Simulation summary

| Compound | Space group | System | Functional | Remark | Result |
|---|---|---|---|---|---|
| GaN | - | hydrogen–vacancy complex (H_i–Vac_Ga), charge -1, spin 1/2, about C1 symmetry, nucleus: Ga with 4 N at 1.93 to 1.96 Å, 1.93 Å from the atom with the most spin | HSE06 hybrid DFT | - | quadrupole coupling eQVzz/h of ⁶⁹Ga 13.6 MHz; field-gradient asymmetry η 0.23; net spin on the atom (in its Voronoi cell) -0.005 electrons; net s spin on the atom (in its PAW sphere) -0.006 electrons; net p spin on the atom (in its PAW sphere) -0.012 electrons; net d spin on the atom (in its PAW sphere) 0.009 electrons |
| beta-Ga2O3 | C2/m | C on O's site, charge +3, spin 1/2, on the O site with 3 Ga at a mean 1.91 Å, about C1 symmetry, nucleus: Ga with 5 O at 1.90 to 2.01 Å, 3.41 Å from the atom with the most spin | DD-PBE0 on HSE06 geometries | this charge is never the stable one | quadrupole coupling eQVzz/h of ⁶⁹Ga 31.2 MHz; net spin on the atom (in its Voronoi cell) 0.005 electrons |
| InGaZnO4 | P2/m | vacancy of In, Ga and Zn ordered in rows, charge -1, spin 1, on the In site with 6 O at a mean 2.19 Å, about C2h symmetry, nucleus: Ga with 5 O at 1.87 to 2.17 Å, 3.7 Å from the atom with the most spin, mean of 4 alike | DD-PBE0 on HSE06 geometries | this charge is never the stable one | quadrupole coupling eQVzz/h of ⁶⁹Ga 10.4 MHz; net spin on the atom (in its Voronoi cell) -0.001 electrons |